thermal ALD of CuAl on Al/Cu-terminated η2-CuAl(001) (axes b < c < a) from [CuCl]3, then Al(N(CH3)2)3, then H2, doses: 10 Pa for 2 s then 100 Pa for 10 s then 100 Pa for 10 s, with 5 s purges by a mean-field microkinetic model on rev-vdW-DF2 (worse than guessing on published processes) (remark: this model missed its lab check; growth may be false or begin too cold, as the functionals may put it too far downhill; growth from the precursor alone may be false; saturation is unsure, as dense layers rebuild the surface; by-products leave only because the model's crowding weakens their binding; self-limited growth, off the film's composition) -> net growth per cycle (GPC) of Al at 100 °C 0.041 atoms/nm², net growth per cycle (GPC) of Cu at 100 °C 7.8 atoms/nm²
thermal ABC-type ALD of NiAl (A = Ni(CH2CHCH2)2, B = AlCl3, C = H2) on Al-terminated NiAl(100), doses: 10 Pa for 2 s then 100 Pa for 10 s then 100 Pa for 10 s, with 5 s purges by a mean-field microkinetic model on optB88-vdW//rev-vdW-DF2 (worse than guessing on published processes) (remark: this model missed its lab check; growth from the precursor alone may be false; the model has no sink for the precursor's carbon, so any that stays limits growth; no growth of NiAl, with solid C favoured; that may be false, as this functional puts deposition too far uphill) -> net growth per cycle (GPC) of Al at 200 °C 0.00 atoms/nm², net growth per cycle (GPC) of Ni at 200 °C 0.00 atoms/nm², net growth per cycle (GPC) of Al at 400 °C 0.0081 atoms/nm², net growth per cycle (GPC) of Ni at 400 °C 0.013 atoms/nm²